Calculated properties

* underdense amorphous InGaZnO4 of density 4.75 g/cm³, O atom (neighbours In at 2.09 Å (which has 4 O), In at 2.10 Å (5 O), In at 2.14 Å (5 O); 2.46 Å from the defect) at an O vacancy holding one H (charge +1; as H on metal; the missing O was bonded to 3 In; nearest metals In at 1.9 Å, In at 2.1 Å, In at 2.1 Å, Zn at 3.2 Å and Zn at 3.4 Å): DFT-r2SCAN (remark: such values missed their lab check; a learned potential made the glass) ¹⁷O quadrupole coupling constant (C_Q) 4.45 MHz, asymmetry parameter η of the electric field gradient tensor 0.38
* amorphous In-Ga-Zn oxide (In:Ga:Zn = 2:1:1), O atom (bonded to 2 Ga and 2 Zn at 1.89 to 2.05 Å), defect-free, quenched sample 4: r2SCAN with semicore states (remark: such values missed their lab check; a learned potential made the glass; the sign means little, as η is near 1) ¹⁷O quadrupole coupling constant (C_Q) -2.77 MHz
* amorphous multicomponent oxide with In, Ga and Zn cations in a mole ratio of 3:1:2, O atom (bonded to 2 Ga and 1 Zn; 2.70 Å from the defect) at an O vacancy (charge 0; the missing O was bonded to 1 In, 1 Ga and 2 Zn; nearest metals Ga at 1.7 Å, In at 1.9 Å, Zn at 2.4 Å, Zn at 2.9 Å and Zn at 2.9 Å): HSE06 on r2SCAN geometries (remark: such values missed their lab check; a learned potential made the glass; includes a lasting rearrangement of the glass) ¹⁷O quadrupole coupling constant (C_Q) 4.59 MHz
* amorphous indium-zinc oxide (1:1 In:Zn), O atom (bonded to 3 In and 1 Zn at 2.10 to 2.28 Å) (the higher in coupling of 2 such), quenched sample no. 1, free of defects: HSE06 on r2SCAN geometries (remark: such values missed their lab check; a learned potential made the glass) ¹⁷O quadrupole coupling constant (C_Q) -2.43 MHz